DFT results

formula  space group  system  theory  remark  result  experiment
Co3Pd2 (110) surface  No. 139  7.4 Å thick layer  PBEsol  -  surface formation energy 2.22 J/m^2  -
ordered PbS0.8Se0.2  No. 12  neutral S-site vacancy (site 2 of 2), 30-atom simulation cell, with respect to the elemental phases  PBEsol  -  defect formation enthalpy ΔH_f 2.10 eV  -
PtSSe  -  neutral S-on-Se antisite in a sheet, 36-atom cell, from the pure elements  PBEsol  -  defect formation enthalpy ΔH_f -0.14 eV  -
ordered Sn0.5Si0.5C  No. 160  -  PBE  -  bulk modulus K 159 GPa  -
BeHgZnTe3  No. 8  -  r2SCAN  -  unit cell dimension a 14.29 angstrom; cell parameter along the b axis 4.290 angstrom; c-axis length 6.163 angstrom; density 6.405 g cm⁻³; average distance from each atom to its closest neighbor 2.552 angstrom; cell angle beta (conventional cell) 115.5 deg  -
MoTe2  -  Sb incorporated on the Te sublattice in a sheet, 12.5% Sb-doped  HSE06  doubtful  work function 4.91 eV  -
ordered AlP0.6As0.4 (11-20) surface  No. 160  5.9 Å thick layer  PBE  -  average distance from each atom to its closest neighbor 2.376 angstrom; z_max − z_min of the slab's atomic positions 4.537 angstrom; minimum interatomic distance 2.332 angstrom  -
CoFe  -  (010) film, about 10 Å thick ({110} on the underlying cubic axes), with W for the outermost Fe  PBEsol  -  density of electronic states g(E) within roughly 0.2 eV on either side of the Fermi level 1.239 states/eV per atom; degree of spin polarisation around E_F -47.26 %; largest single-site spin moment (m_max) 2.653 Bohr magnetons  -
C54 TiSi2 (001) surface  No. 70  8.6 Å thick layer  PBE  -  work function 3.67 eV  TiSi2 (Fddd): work function 3.95 eV
LiMg2Sn  Cm  (010) surface, 8.1 Å film  LDA  -  work function 3.76 eV  -
BeZn2S2Se (11-20) surface  No. 156  3.7 Å thick layer  HSE06@PBE  -  calculated minimum direct band gap 4.300 eV  -
HfZrSSe2Te  -  sheet  rev-vdW-DF2  doubtful  electron affinity (EA) 4.98 eV  -